When ordered AuAl0.5Ga0.5S2 (space group I222, #23) is calculated with HSE06+D3(BJ), the calculated smallest direct gap is 1.919 eV.
When WSn3Se8 (space group P2/m, #10) is calculated with v2-sregTM, the calculated band gap is 0.0 eV.
When FePt2Ni (space group P4/mmm) (+1.5% biaxial strain in the (001) plane) is calculated with r²SCAN, the density of states within about 0.2 eV of the Fermi level is 0.580 states/eV per atom, the mean Fermi velocity is 4.249 10⁵ m/s, the spin polarisation near the Fermi level is -56.98 %, the largest spin moment on one atom is 3.508 μB, the energy relative to the unstrained cell is 5.502 meV/atom and the mean in-plane stress, positive in tension is 4.262 GPa.
We ran HSE06 on La2CrAlO6 (space group P4/mmm, #123) (at the lattice parameters of Ac2CrAlO6) and found that its bulk modulus is 166 GPa.
When Ca3Zn3Cd (space group Imm2, #44) is calculated with r²SCAN, the energy of formation is -0.3 eV/atom.
When V3Co2Pt (space group P4/mmm, #123) (at the lattice parameters of V3Rh2Pt) is calculated with PBEsol, the density of states within about 0.2 eV of the Fermi level is 1.218 states/eV per atom, the shear modulus (Hill average) is 77.39 GPa, the Young's modulus (Hill average) is 200.1 GPa, the elastic constant C11 is 315.8 GPa, the elastic constant C12 is 72.40 GPa and the elastic constant C13 is 99.50 GPa.
We ran OFR2 on C26H26Br2N2O3 (space group P-1, #2) (remark: doubtful) and found that its mean electron mass is 6.29 m_e.
When Y2Ir4InGe3 (space group P-4m2, #115) is calculated with HSE06, the density of states within about 0.2 eV of the Fermi level is 0.459 states/eV per atom.
When URuB4 (space group Cmmm, #65) is calculated with r²SCAN (remark: doubtful: the cells may be in different spin or electronic states, so their differences needn't come from the stated change), the energy of formation is -0.5 eV/atom.
When Ta2CoZn (space group P4/mmm, #123) is calculated with HSE06, the volume is 15 Å³/atom.
We ran HSE06 on V2GaC (space group P63/mmc, #194) ((10-10)-plane biaxial strain: +1.2%) and found that its volume is 12 Å³/atom.
We ran LDA on MoCr4Al (space group F-43m, #216) and found that its density of states within about 0.2 eV of the Fermi level is 0.651 states/eV per atom.